Calculated properties

According to r2SCAN+rVV10, a neutral zinc-on-germanium antisite defect in tetragonal ZnMn$_{6}$GeN$_{2}$ in P4/mmm, #123 (40-atom cell, from the pure elements) (remark: doubtful: it includes the strain energy of another functional's geometry) has a formation enthalpy of -0.45 eV.
At the DFT (PBEsol) level, neutral interstitial yttrium in tetragonal Ga$_{4}$AgAu$_{3}$Y$_{2}$ in P$\bar{4}$m2, #115 (30-atom cell, from the pure elements) (remark: doubtful) shows a formation enthalpy of 1.24 eV.
According to optB88-vdW, a neutral platinum-site vacancy (next to 1 As and 7 Pt) in monoclinic Pt$_{8}$Ba$_{2}$As in Cm, #8 (33-atom cell, from the pure elements) (remark: doubtful: it includes the strain energy of another functional's geometry) has a formation enthalpy of 1.53 eV.
At the MACE-MPA-0 (machine-learned potential) level, a neutral iron-site vacancy (site 3 of 4) in cubic CoFe$_{15}$ in Pm$\bar{3}$m, #221 (32-atom cell, Co-rich) shows a formation enthalpy of 2.22 eV.
At the AM05 level, a neutral sulfur-on-selenium antisite defect in monoclinic ordered PbS$_{0.5}$Se$_{0.25}$Te$_{0.25}$ in C2, #5 (32-atom cell, from the pure elements) (remark: doubtful: it includes the strain energy of another functional's geometry) shows a formation enthalpy of 0.10 eV.
At the DFT (PBEsol) level, a neutral arsenic-site vacancy (site 1 of 3) in rhombohedral ordered Ga$_{0.5}$Al$_{0.5}$P$_{0.125}$As$_{0.875}$ in R3, #146 (32-atom cell, from the pure elements) shows a formation enthalpy of 2.26 eV.
According to r2SCAN+D3(BJ), neutral interstitial hafnium in monoclinic ordered Hf$_{0.5}$Zr$_{0.5}$S$_{0.5}$Se$_{1.5}$ in P2/m, #10 (24-atom cell, from the pure elements) (remark: doubtful) has a formation enthalpy of -1.51 eV.
At the PET-OMat-S (machine-learned potential) level, a neutral In-on-Ni antisite in Ni3AuIn2 in P-6m2 (36-atom cell, from the pure elements) shows a formation enthalpy of 0.80 eV.
According to SevenNet-0 (machine-learned potential), a neutral Cd vacancy (site 2 of 2) in Cd2HgZnS4 in P1 (32-atom cell, from the pure elements) has a formation enthalpy of 3.14 eV.
According to PET-OMat-S (machine-learned potential), a neutral nitrogen-site vacancy (next to 3 Hf and 3 Zr) in rhombohedral Zr$_{2}$Hf$_{2}$N$_{3}$ in R3m, #160 (28-atom cell, from the pure elements) has a formation enthalpy of 3.30 eV.
According to hybrid DFT (HSE06), a neutral tellurium-site vacancy (site 2 of 6) in monoclinic Zn$_{3}$HgCd$_{2}$Te$_{6}$ in Pm, #6 (24-atom cell, from the pure elements) (remark: doubtful: it includes the strain energy of another functional's geometry) has a formation enthalpy of 2.83 eV.
According to hybrid DFT (HSE06), a neutral Co-on-Ni antisite in Co5Ni2Al7 in C2/m (28-atom cell, from the pure elements) (remark: doubtful: it includes the strain energy of another functional's geometry) has a formation enthalpy of 0.89 eV.
According to optB88-vdW, neutral interstitial gold in hexagonal RhAuO$_{2}$ in P6$_{3}$/mmc, #194 (32-atom cell, from the pure elements) (remark: doubtful: it includes the strain energy of another functional's geometry) has a formation enthalpy of 6.45 eV.
At the MACE-MPA-0 (machine-learned potential) level, a neutral manganese-on-iron antisite defect in cubic AlFeMn$_{2}$ in F$\bar{4}$3m, #216 (32-atom cell, from the pure elements) shows a formation enthalpy of 0.08 eV.
At the DFT (PBEsol) level, a neutral cadmium-site vacancy (site 3 of 7) in triclinic ordered Cd$_{0.875}$Hg$_{0.125}$S$_{0.5}$Se$_{0.5}$ in P1, #1 (32-atom cell, from the pure elements) shows a formation enthalpy of 3.53 eV.
At the BLYP level, a neutral selenium-site vacancy in orthorhombic Al$_{2}$BaSe$_{2}$Te$_{2}$ in Cccm, #66 (28-atom cell, from the pure elements) (remark: doubtful: it includes the strain energy of another functional's geometry) shows a formation enthalpy of 2.93 eV.